Q: What does PBEsol on r²SCAN geometries give for vacancy-mediated vanadium diffusion in TiSi [Pnma] (substituting for Ti, with an Ti vacancy partner, cell setting b < c < a) (remark: not checked against measurements)?
A: The solute-vacancy binding energy (positive if they attract) is 0.17 eV.

Q: What does PBEsol on r²SCAN geometries give for Sb migration by the vacancy mechanism in TiTaN2 [I41/amd] (an ordered alloy, on N's site, paired with a vacancy of N) (remark: not checked against measurements)?
A: The solute-vacancy binding energy (positive if they attract) is 1.18 eV.

Task: estimate the PBEsol on r²SCAN geometries result for vacancy-mediated gallium diffusion in NbN [P$\bar{6}$m2] (occupying the N lattice site, associated with a missing N atom) (remark: not checked against measurements).
Answer: solute-vacancy binding energy (positive if they attract) 0.49 eV

Task: estimate the r2SCAN result for vacancy-mediated gallium diffusion in MoN [Pnma] (substituting for Mo, with an Mo vacancy partner, cell setting b < c < a) (remark: not checked against measurements; the perfect host can distort, which makes this less sure; a structure wasn't relaxed in its final electronic state).
Answer: solute-vacancy binding energy (positive if they attract) 0.70 eV

Q: What does r2SCAN give for Mn migration by the vacancy mechanism in HfB2 [P6/mmm] (on Hf's site, paired with a vacancy of Hf) (remark: not checked against measurements; may not be converged with the cell's size)?
A: The solute-vacancy binding energy (positive if they attract) is -0.24 eV.

Q: What does PBEsol on r²SCAN geometries give for vacancy-mediated iron diffusion in TaC [Fm$\bar{3}$m] (occupying the C lattice site, associated with a missing C atom) (remark: not checked against measurements)?
A: The solute-vacancy binding energy (positive if they attract) is 0.07 eV.

Task: estimate the optB86b-vdW on r²SCAN geometries result for Ni migration by the vacancy mechanism in ZrC [Fm-3m] (on C's site, paired with a vacancy of C) (remark: not checked against measurements).
Answer: solute-vacancy binding energy (positive if they attract) 0.16 eV

Task: estimate the optB86b-vdW on r²SCAN geometries result for Mo migration by the vacancy mechanism in RuAl [Pm-3m] (starting from Mo on Ru's site and a vacancy of Ru, whose lowest pair has Mo moved to Al's site) (remark: not checked against measurements; the host rearranges differently round the pair and the lone vacancy).
Answer: solute-vacancy binding energy (positive if they attract) 0.37 eV

Task: estimate the optB86b-vdW on r²SCAN geometries result for vacancy-mediated zirconium diffusion in HfN [Fm$\bar{3}$m] (occupying the Hf lattice site, associated with a missing Hf atom) (remark: not checked against measurements).
Answer: solute-vacancy binding energy (positive if they attract) -0.01 eV

Q: What does RPBE on r²SCAN geometries give for vacancy-mediated manganese diffusion in NbB$_{2}$ [P6/mmm] (occupying the Nb lattice site, associated with a missing Nb atom) (remark: not checked against measurements)?
A: The solute-vacancy binding energy (positive if they attract) is 0.00 eV.

Q: What does RPBE on r²SCAN geometries give for vacancy-mediated indium diffusion in RhAl [Pm$\bar{3}$m] (occupying the Rh lattice site, associated with a missing Rh atom) (remark: not checked against measurements; may not be converged with the cell's size)?
A: The solute-vacancy binding energy (positive if they attract) is 0.25 eV.

Q: What does r2SCAN give for vacancy-mediated platinum diffusion in IrAl [Pm$\bar{3}$m] (occupying the Al lattice site, associated with a missing Al atom) (remark: not checked against measurements; the ideal crystal is unstable in this method; may not be converged with the cell's size)?
A: The solute-vacancy binding energy (positive if they attract) is -0.25 eV.

Q: What does RPBE on r²SCAN geometries give for vacancy-mediated molybdenum diffusion in VN [P$\bar{6}$m2] (occupying the V lattice site, associated with a missing V atom) (remark: not checked against measurements)?
A: The solute-vacancy binding energy (positive if they attract) is 0.42 eV.

Task: estimate the PBEsol on r²SCAN geometries result for vacancy-mediated silver diffusion in TiSi$_{2}$ [Cmcm] (on the Ti site, paired with a V_Ti, axes a < c < b) (remark: not checked against measurements).
Answer: solute-vacancy binding energy (positive if they attract) 0.36 eV

Task: estimate the optB86b-vdW on r²SCAN geometries result for vacancy-mediated nickel diffusion in RuTi [Pm$\bar{3}$m] (occupying the Ti lattice site, associated with a missing Ti atom) (remark: not checked against measurements).
Answer: solute-vacancy binding energy (positive if they attract) -0.27 eV

Q: What does PBEsol on r²SCAN geometries give for vacancy-mediated gold diffusion in Ni$_{3}$Si [Pm$\bar{3}$m] (occupying the Ni lattice site, associated with a missing Ni atom) (remark: not checked against measurements)?
A: The solute-vacancy binding energy (positive if they attract) is 0.38 eV.

Task: estimate the RPBE on r²SCAN geometries result for vacancy-mediated ruthenium diffusion in TaB$_{2}$ [P6/mmm] (occupying the Ta lattice site, associated with a missing Ta atom) (remark: not checked against measurements).
Answer: solute-vacancy binding energy (positive if they attract) -0.03 eV

Task: estimate the optB86b-vdW on r²SCAN geometries result for vacancy-mediated lithium diffusion in PtAl$_{2}$ [Fm$\bar{3}$m] (occupying the Al lattice site, associated with a missing Al atom) (remark: not checked against measurements).
Answer: solute-vacancy binding energy (positive if they attract) 0.00 eV

Task: estimate the RPBE on r²SCAN geometries result for vacancy-mediated lanthanum diffusion in CoSi$_{2}$ [Fm$\bar{3}$m] (occupying the Si lattice site, associated with a missing Si atom) (remark: not checked against measurements; a structure wasn't relaxed in its final electronic state; the host rearranges differently round the pair and the lone vacancy).
Answer: solute-vacancy binding energy (positive if they attract) 3.80 eV

Task: estimate the optB86b-vdW on r²SCAN geometries result for Pt migration by the vacancy mechanism in NbC [Fm-3m] (on Nb's site, paired with a vacancy of Nb) (remark: not checked against measurements).
Answer: solute-vacancy binding energy (positive if they attract) 0.35 eV

Q: What does PBEsol on r²SCAN geometries give for vacancy-mediated zinc diffusion in MoP [P$\bar{6}$m2] (occupying the Mo lattice site, associated with a missing Mo atom) (remark: not checked against measurements; a structure wasn't relaxed in its final electronic state)?
A: The solute-vacancy binding energy (positive if they attract) is 0.22 eV.

Q: What does optB86b-vdW on r²SCAN geometries give for vacancy-mediated indium diffusion in Mo$_{3}$Al [Pm$\bar{3}$n] (occupying the Mo lattice site, associated with a missing Mo atom) (remark: not checked against measurements)?
A: The solute-vacancy binding energy (positive if they attract) is 1.62 eV.

Task: estimate the r2SCAN result for vacancy-mediated yttrium diffusion in RuSi [Pm$\bar{3}$m] (occupying the Si lattice site, associated with a missing Si atom) (remark: not checked against measurements).
Answer: solute-vacancy binding energy (positive if they attract) -0.08 eV

Task: estimate the RPBE on r²SCAN geometries result for vacancy-mediated platinum diffusion in Nb$_{4}$N$_{3}$ [I4/mmm] (occupying the Nb lattice site, associated with a missing Nb atom) (remark: not checked against measurements).
Answer: solute-vacancy binding energy (positive if they attract) 0.64 eV

Q: What does r2SCAN give for vacancy-mediated zirconium diffusion in IrSi [Pnma] (substitutional on the Ir site, paired with an Ir vacancy, b < a < c setting) (remark: not checked against measurements; may not be converged with the cell's size)?
A: The solute-vacancy binding energy (positive if they attract) is 0.38 eV.

Task: estimate the optB86b-vdW on r²SCAN geometries result for vacancy-mediated zinc diffusion in IrO$_{2}$ [P4$_{2}$/mnm] (occupying the Ir lattice site, associated with a missing Ir atom) (remark: not checked against measurements; a structure wasn't relaxed in its final electronic state).
Answer: solute-vacancy binding energy (positive if they attract) 0.01 eV

Q: What does RPBE on r²SCAN geometries give for Mn migration by the vacancy mechanism in Ni2Al3 [P-3m1] (on Al's site, paired with a vacancy of Al) (remark: not checked against measurements)?
A: The solute-vacancy binding energy (positive if they attract) is 0.03 eV.

Q: What does optB86b-vdW on r²SCAN geometries give for vacancy-mediated potassium diffusion in Ti$_{5}$Si$_{3}$ [P6$_{3}$/mcm] (occupying the Ti lattice site, associated with a missing Ti atom) (remark: not checked against measurements)?
A: The solute-vacancy binding energy (positive if they attract) is 0.48 eV.

Task: estimate the r2SCAN result for Cr migration by the vacancy mechanism in TiAl3 [I4/mmm] (starting from Cr on Al's site and a vacancy of Al, whose lowest pair has Cr moved to Ti's site) (remark: not checked against measurements; the host rearranges differently round the pair and the lone vacancy).
Answer: solute-vacancy binding energy (positive if they attract) 0.37 eV

Task: estimate the RPBE on r²SCAN geometries result for Zr migration by the vacancy mechanism in Nb2N [P-31m] (on Nb's site, paired with a vacancy of Nb) (remark: not checked against measurements).
Answer: solute-vacancy binding energy (positive if they attract) 0.02 eV

Q: What does PBEsol on r²SCAN geometries give for vacancy-mediated platinum diffusion in TiB$_{2}$ [P6/mmm] (occupying the Ti lattice site, associated with a missing Ti atom) (remark: not checked against measurements; may not be converged with the cell's size)?
A: The solute-vacancy binding energy (positive if they attract) is 0.71 eV.

Q: What does RPBE on r²SCAN geometries give for vacancy-mediated palladium diffusion in Ta$_{2}$AlC [P6$_{3}$/mmc] (occupying the Al lattice site, associated with a missing Al atom) (remark: not checked against measurements)?
A: The solute-vacancy binding energy (positive if they attract) is -0.15 eV.